DFT results

With SevenNet-0+D3(BJ) (machine-learned potential), we obtain for RbLuSe2 (R-3m) (remark: without LO-TO splitting) a highest optical phonon frequency at Γ of 167 1/cm.
Calculations on Ag2PbAsI (P3m1) ((0001) in-plane biaxial strain of +0.75%) with MACE-MPA-0 (machine-learned potential) (remark: without LO-TO splitting) yield a highest optical phonon frequency at Γ of 171 1/cm.
With SevenNet-0 (machine-learned potential), we obtain for CrFe3Ge8 (C222) (remark: doubtful: it relaxed to a cell whose proportions differ from the given one's by over 8%; without LO-TO splitting) a highest optical phonon frequency at Γ of 228 1/cm.
With GGA-PBEsol, we obtain for Cr2Tl (I4/mmm) (+1% strain applied along the [001] axis) (remark: without LO-TO splitting) a highest optical phonon frequency at Γ of 337 1/cm.
Calculations on scandium aluminate (R3m) with MACE-MPA-0 (machine-learned potential) (remark: without LO-TO splitting) yield a highest optical phonon frequency at Γ of 754 1/cm.
With PBE+D4, we obtain for a sheet of BiInSe3 (biaxial strain ε∥ = +1.6%) (remark: without LO-TO splitting) a highest optical phonon frequency at Γ of 187 1/cm.
Calculations on RhAuBi4 (I422) with MACE-MPA-0 (machine-learned potential) (remark: without LO-TO splitting) yield a highest optical phonon frequency at Γ of 99 1/cm.
With PBE+D3(BJ), we obtain for ordered MoS1.5Te0.5 (P3m1) (+1.5% strain applied along the [0001] axis) (remark: without LO-TO splitting) a highest optical phonon frequency at Γ of 451 1/cm.
Calculations on a sheet of H2CdO2 (biaxial strain ε∥ = -1%) with PET-OMat-S (machine-learned potential) (remark: without LO-TO splitting) yield a highest optical phonon frequency at Γ of 3794 1/cm.
Calculations on ordered Hf0.5Ti0.5O2 (I-4m2) with GGA-PBE (remark: without LO-TO splitting) yield a highest optical phonon frequency at Γ of 660 1/cm.
With PET-MAD-S 1.6 (machine-learned potential), we obtain for AuAg2Sn (Fm-3m) (in the unit cell of LiAg2Sn) (remark: without LO-TO splitting) a highest optical phonon frequency at Γ of 143 1/cm.
Calculations on half-Heusler TiNiSi with GGA-PBE (remark: without LO-TO splitting) yield a highest optical phonon frequency at Γ of 330 1/cm.
With SevenNet-0 (machine-learned potential), we obtain for TaWCN (P3m1) (remark: without LO-TO splitting) a highest optical phonon frequency at Γ of 737 1/cm.
Calculations on TiTaO4 (P-4m2) with MACE-MPA-0 (machine-learned potential) (remark: without LO-TO splitting) yield a highest optical phonon frequency at Γ of 609 1/cm.
Calculations on Ti2CN (P4/mmm) (+0.8% strain applied along the [100] axis) with PET-MAD-S 1.6 (machine-learned potential) (remark: without LO-TO splitting) yield a highest optical phonon frequency at Γ of 576 1/cm.
With GGA-PBE, we obtain for ScYGaN3 (C2/c) (remark: without LO-TO splitting) a highest optical phonon frequency at Γ of 614 1/cm.
Calculations on Zn2Cd2SeTe3 (R3m) with rev-vdW-DF2 (remark: without LO-TO splitting) yield a highest optical phonon frequency at Γ of 220 1/cm.
With EAM (force field), we obtain for Fe4Pd (R-3m) (remark: without LO-TO splitting) a highest optical phonon frequency at Γ of 288 1/cm.
With MACE-MPA-0+D3(BJ) (machine-learned potential), we obtain for ordered MgS0.5Te0.5 (P3m1) ((11-20) in-plane biaxial strain of -2%) (remark: without LO-TO splitting) a highest optical phonon frequency at Γ of 347 1/cm.
With PET-OMat-S (machine-learned potential), we obtain for HfTiW2O10 (Pmm2) (remark: without LO-TO splitting) a highest optical phonon frequency at Γ of 940 1/cm.
Calculations on a sheet of germanium telluride (biaxial strain ε∥ = -1%) with SevenNet-0 (machine-learned potential) (remark: without LO-TO splitting) yield a highest optical phonon frequency at Γ of 145 1/cm.
Calculations on a sheet of NbSe2 (+1.2% biaxial strain in its plane) with GGA-PBEsol (remark: without LO-TO splitting) yield a highest optical phonon frequency at Γ of 282 1/cm.
Calculations on ordered Mg0.5Zn0.5O (P3m1) ((0001) in-plane biaxial strain of +0.5%) with DFT-LDA (remark: without LO-TO splitting) yield a highest optical phonon frequency at Γ of 556 1/cm.
Calculations on TiMoN2 (P-6m2) (6 GPa) with PET-OMat-S (machine-learned potential) (remark: without LO-TO splitting) yield a highest optical phonon frequency at Γ of 635 1/cm.
With GGA-PBEsol, we obtain for ordered W0.5Mo0.5 (Cmmm) ((100) in-plane biaxial strain of +0.8%) (remark: without LO-TO splitting) a highest optical phonon frequency at Γ of 243 1/cm.
Calculations on L10 AuCu (P4/mmm) (-1% biaxial strain in the (001) plane) with GGA-PBEsol (remark: without LO-TO splitting) yield a highest optical phonon frequency at Γ of 204 1/cm.
Calculations on SnSrFeBiO6 (F-43m) with CHGNet 0.3.0 (machine-learned potential) (remark: not the ground state; without LO-TO splitting) yield a highest optical phonon frequency at Γ of 678 1/cm.
Calculations on a sheet of vanadium disulfide (uniaxial strain of +3% in the sheet plane, transverse to the shortest primitive vector, no Poisson relaxation) with SevenNet-0 (machine-learned potential) (remark: without LO-TO splitting) yield a highest optical phonon frequency at Γ of 337 1/cm.
Calculations on Mg6ZnSn (P4/mmm) with SevenNet-0 (machine-learned potential) (remark: without LO-TO splitting) yield a highest optical phonon frequency at Γ of 229 1/cm.
With GGA-PBE, we obtain for Na4LiH5 (I4/mmm) (remark: without LO-TO splitting) a highest optical phonon frequency at Γ of 1099 1/cm.
With PBE+D3(BJ), we obtain for HgO (P3221) (remark: without LO-TO splitting) a highest optical phonon frequency at Γ of 552 1/cm.
With r2SCAN meta-GGA, we obtain for rock-salt MgSe (Fm-3m) (+1.5% uniaxial strain along [110], other dimensions held) (remark: without LO-TO splitting) a highest optical phonon frequency at Γ of 184 1/cm.